First-principles data

| formula | symmetry | case | method | remark | combined contribution of all carbon atoms to the net spin magnetisation [electrons] | combined contribution of all fluorine atoms to the net spin magnetisation [electrons] | combined contribution of all silicon atoms to the net spin magnetisation [electrons] |
|---|---|---|---|---|---|---|---|
| 4H-SiC | P6_3mc | pair made of F in an interstitial position and a missing Si atom (F_i–v_Si), 4H, charge state 0, S = 3/2, hexagonal Si site, approximately Cs symmetry | PBEsol on HSE06 geometries | a state with opposed spins is lower; not HSE06's ground state | 2.60 | 0.14 | 0.26 |